r2SCAN meta-GGA run on Y4AuHg3 (P4/mmm) finished: net moment = 0.00 μB/atom
r2SCAN meta-GGA run on Sc2IrC2 (I4/mmm) finished: net moment = 0.00 μB/atom
r2SCAN meta-GGA run on GdMnFe (Imma) finished: net moment = 0.72 μB/atom
r2SCAN meta-GGA run on TlCo4S4 (Cmmm) finished: net moment = 0.23 μB/atom
r2SCAN meta-GGA run on KBiCl2F6 (P63/mmc) finished: net moment = 0.00 μB/atom
r2SCAN meta-GGA run on KMn2Zn2As3 (Pmma) finished: net moment = 0.00 μB/atom
r2SCAN meta-GGA run on AuVS2 (P63/mmc) finished: net moment = 0.00 μB/atom
r2SCAN meta-GGA run on La2CrOsO6 (P21/c) finished: net moment = 0.20 μB/atom